DFT results

formula  symmetry  method  mean atomic volume [Å^3/atom]
ZnCd2Hg4STe6  Cm  DFT (r2SCAN)  32.9
SrAuZn2Ge  Fmm2  hybrid DFT (HSE06)  20.9
K2Rb2CdP2  R3m  PET-OMat-S (machine-learned potential)  39.3
HfZr5FeNi  Fmm2  DFT (PBEsol)  18.7